Simulation summary

Compound; Symmetry; System; Functional; Remark; Result
amorphous indium-zinc oxide (1:3 In:Zn); -; "Zn atom (bonded to 4 O; 3.66 Å from the defect) at an O vacancy holding one H (charge -1; as H on metal; the missing O was bonded to 1 In and 3 Zn; nearest metals Zn at 1.5 Å, Zn at 1.9 Å, In at 2.2 Å, Zn at 2.7 Å and Zn at 2.9 Å)"; LAK on r²SCAN geometries; "such values missed their lab check; a learned potential made the glass; it may ionize in a larger cell; metals trap two of the electrons, and in HSE06 such forms are almost never as stable as charge +1"; ⁶⁷Zn NMR quadrupolar coupling parameter C_Q 23.3 MHz
elemental silicon (Si); -; Sn-Cr pair (Sn_Si–Crᵢ), charge +1, spin 5/2, about C2v symmetry, nucleus: Sn with 4 Si at 2.52 to 2.61 Å and 1 Cr at 2.84 Å, part of the defect, 2.84 Å from the atom with the most spin; HSE06; the isotropic part lacks core polarization; "smallest-magnitude ¹¹⁹Sn A-tensor principal component -2.45 MHz; intermediate-magnitude principal value of the ¹¹⁹Sn hyperfine tensor 32.4 MHz; largest-magnitude principal value of the ¹¹⁹Sn hyperfine tensor 46.7 MHz"
HCl-induced Ge–O bond scission in GeF₃-OSi(OH)₃ (a cluster representing germanium silicate) in water; -; with 3 extra water molecules treated explicitly, 1 mol L⁻¹ preassembled etchant, via an associative pathway; r²SCAN-D4/SMD//B3LYP-D4; this method missed its lab check; "G(reactant complex) − G(separated reactants) at 25 °C 11.1 kJ/mol; ΔG(INT1, adduct) at 25 °C relative to separated reactants -38.1 kJ/mol; ΔG(separated reactants → transition state 2) for forming the Ge–O bond at 25 °C -19.9 kJ/mol; relative free energy at 25 °C of the adduct formed as the second intermediate, with the sum of the isolated reactants set to zero -36.7 kJ/mol; G(INT3, adduct) − G(separated reactants) at 25 °C -42.9 kJ/mol; ΔG for forming the fourth intermediate, an adduct, from the isolated reactants at 25 °C -24.5 kJ/mol"
Ga vacancy near the SiO₂/GaN(11̄00) interface; -; d = 3.4 Å from interface 2 into GaN, NN: 4 N; HSE06; "one site in one model; this method missed its lab check"; "(-1/-2) charge transition level above the VBM of amorphous SiO₂ 3.17 eV; trap level (-1/-2) below E_C of a-SiO₂ 4.30 eV; -2/-3 trap level above the GaN valence band edge 2.55 eV; CTL (-2/-3) depth below the GaN CBM 0.66 eV; (-2/-3) charge transition level above the VBM of amorphous SiO₂ 3.82 eV; trap level (-2/-3) below E_C of a-SiO₂ 3.65 eV"
trigonal divanadium nitride (V₂N); No. 162; O bound to the V vacancy, O with 5 V and 2 N neighbors; r²SCAN; not checked against measurements; "vacancy trapping energy of interstitial oxygen neglecting zero-point energy (positive when trapping is favorable) 1.06 eV; E_bind(O_i–vacancy) incl. ZPE (attraction positive) 1.06 eV"
amorphous form of GaF₃; -; reaction Ga* + NH3(g) → Ga(NH3)* at a top Ga atom (originally bonded to 5 F), A = 1.39 nm² per surface cell; ωB97M-V//r²SCAN+rVV10; "not checked against measurements; one site of one small amorphous model"; ΔE_rxn for the ligand-uptake step -1.59 eV
NiAl (CsCl prototype), Σ5 (210)[001] symmetric tilt GB, Cu on Al site; -; A = 0.73 nm² per solute; r²SCAN; not checked against measurements; solute segregation energy to the energetically preferred site from a substitutional site in bulk NiAl (negative if bound) -0.13 eV
wurtzite AlN; P63mc; Ga on Al's site next to interstitial H, charge 0, spin 1/2, about Cs symmetry, nucleus: Ga with 4 N at 1.94 to 1.95 Å, part of the defect, 2.46 Å from the atom with the most spin; DD-PBE0 on HSE06 geometries; "this charge is never the stable one; the sign means little, as η is near 1"; ⁶⁹Ga quadrupole coupling constant -3.19 MHz
diamond (carbon); -; substitutional Co (Co_C), charge -1, spin 1, about C3v symmetry, nucleus: C with 4 C at 1.54 to 1.56 Å, 2.94 Å from the atom with the most spin, mean of 3 alike; PBEsol on HSE06 geometries; -; "isotropic ¹³C hyperfine coupling constant 5.10 MHz; anisotropic ¹³C HFC A_aniso (A∥ = A_iso + 2A_aniso) 0.40 MHz; site spin magnetisation (Voronoi-cell integration) 0.012 electrons"
4H-carborundum; -; Ca incorporated on the Si sublattice (Ca_Si), 4H polytype, charge +1, spin 3/2, on the quasi-cubic site of Si, about Cs symmetry, nucleus: C with 4 Si at 1.88 to 1.89 Å, 2.86 Å from the atom with the most spin, mean of 2 alike; HSE06; "a state with opposed spins is lower; the ground state is unsure"; "isotropic ¹³C hyperfine coupling constant 4.83 MHz; anisotropic ¹³C HFC A_aniso (A∥ = A_iso + 2A_aniso) 2.04 MHz; site spin magnetisation (Voronoi-cell integration) 0.053 electrons; s-orbital spin population in the atom's PAW sphere 0.003 electrons; local p-channel spin population (PAW-sphere projection) 0.032 electrons"
elementary step TaF₅* → TaF₄* + F* on the F-precovered (15.7 per nm²) Si-terminated TaSi₂(101̄2) surface; -; lateral cell area: 1.53 nm²; rev-vdW-DF2; "this method missed its lab check on clean surfaces' barriers; the layer has a lower arrangement that the search missed; the surface itself rearranges; counts from the reactant's rearranged layer; the search may have missed a lower arrangement of the layer; may include a further rebuilding of the surface; any barrier to entering the layer is left out"; E_TS relative to the gas-phase reactant -0.06 eV
magnesium monoxide (MgO); -; Zr incorporated on the Mg sublattice (Zr_Mg), charge +1, spin 1/2, about D4h symmetry; DD-PBE0 on HSE06 geometries; -; "combined contribution of all magnesium atoms to the net spin magnetisation 0.05 electrons; combined contribution of all oxygen atoms to the net spin magnetisation 0.26 electrons; combined contribution of all zirconium atoms to the net spin magnetisation 0.69 electrons"